First-principles data

wurtzite zinc(II) oxide (No. 186), magnesium interstitial migration, path: the lowest for long-range travel within one plane, charge +2 | DFT-r2SCAN (remark: a rival form or path lies close; not checked against measurements) | lowest principal component of the activation elastic dipole tensor, transition state minus the orientation average of the ground state (positive if the crystal expands): 0.1 eV | intermediate principal component of the activation elastic dipole, saddle point minus orientation-averaged ground state (positive if it expands the crystal): 2.2 eV | largest eigenvalue of ΔPij = Pij(saddle) − ⟨Pij(ground state)⟩ averaged over orientations (positive for lattice expansion): 3.3 eV
baddeleyite (zirconium dioxide), tin interstitial migration, path: the lowest for long-range travel along one line, charge 0 | DFT-PBEsol (remark: a rival form or path lies close; not checked against measurements) | lowest principal component of the activation elastic dipole tensor, transition state minus the orientation average of the ground state (positive if the crystal expands): 2.6 eV | intermediate principal component of the activation elastic dipole, saddle point minus orientation-averaged ground state (positive if it expands the crystal): 11.6 eV | largest eigenvalue of ΔPij = Pij(saddle) − ⟨Pij(ground state)⟩ averaged over orientations (positive for lattice expansion): 22.0 eV
bcc niobium metal, migration of the niobium vacancy, path: a nearest-neighbour hop | DFT-PBEsol (remark: an unconfirmed saddle; this method missed its lab check) | lowest principal component of the activation elastic dipole tensor, transition state minus the orientation average of the ground state (positive if the crystal expands): -5.9 eV | intermediate principal component of the activation elastic dipole, saddle point minus orientation-averaged ground state (positive if it expands the crystal): 2.8 eV | largest eigenvalue of ΔPij = Pij(saddle) − ⟨Pij(ground state)⟩ averaged over orientations (positive for lattice expansion): 2.8 eV
β-Ga2O3 (C2/m), C migration by the vacancy mechanism, path: the lowest for long-range travel along one line, on O's site, paired with a vacancy of O, charge 0 | DFT-HSE06 (remark: a rival form or path lies close; not checked against measurements) | lowest principal component of the activation elastic dipole tensor, transition state minus the orientation average of the ground state (positive if the crystal expands): -27.1 eV | intermediate principal component of the activation elastic dipole, saddle point minus orientation-averaged ground state (positive if it expands the crystal): -4.6 eV | largest eigenvalue of ΔPij = Pij(saddle) − ⟨Pij(ground state)⟩ averaged over orientations (positive for lattice expansion): 10.8 eV